crystal & space group & case & measured & method & remark & result \\
\hline
Na6CdGe2 & C2/m & In substituting for Cd, 1 in 4 & - & r²SCAN & - & substitution energy 0.18 eV \\
Sr2Sb2Te & I4/mmm & (101) surface, 12.5 Å film & - & r²SCAN & - & electron affinity 2.51 eV \\
ZrSiO4 & I41/amd & Se substituting for Si, 1 in 6 & - & PET-OMat-S (machine-learned potential) & - & substitution energy 7.90 eV \\
arsenopyrite-type FeAsSe & - & (100) slab, 10.7 Å film & - & LDA & doubtful: it includes the strain energy of another functional's geometry & surface energy 1.47 J/m2 \\
ZnPS3 & R-3 & - & ZnPS3 (monoclinic, C2/m): density = 3.24 g/cm³ (calculated from X-ray cell) & HSE06+D3 & - & lattice constant a 5.945 Å; lattice constant c 19.70 Å; density 3.181 g/cm³; mean distance to the nearest neighbour 2.124 Å; mean spacing of the layers 6.568 Å \\
Fe$_4$Pd$_3$Ni & C2/m, no. 12 & (010) slab, 6.8 Å film & - & HSE06 & - & net moment 1.86 μB/atom \\
CaMgIn & I4/mmm & neutral In vacancy, 30-atom cell & - & r²SCAN & - & mean outward shift of the defect site's first shell of neighbours 0.058 Å; largest shift of a host atom 0.108 Å \\
Y$_2$CuTe & P2$_1$/m, no. 11 & substitutional Co impurity at the Cu site, 1 in 8 & - & PET-OMat-S (machine-learned potential) & - & substitution energy 0.11 eV \\